Calculated properties

Crystal & Space group & System & Theory & net magnetic moment μ [μB/atom] \\
\hline
rhombohedral CoNiO$_3$ & R-3, #148 & - & PBE+U & 0.60 \\
monoclinic MnZnS$_2$ & Cm, #8 & biaxial ε$_∥$ = +1.5%, (001) plane & DFT-PBEsol & 0.00 \\
monoclinic Li$_2$NiAlO$_4$ & C2/m, #12 & (001)-plane biaxial strain: +3%, cell clamped out of plane & DFT-PBEsol & 0.12 \\
orthorhombic MnFe$_7$ & Cmmm, #65 & biaxial ε$_∥$ = +1%, (010) plane & WC & 2.00 \\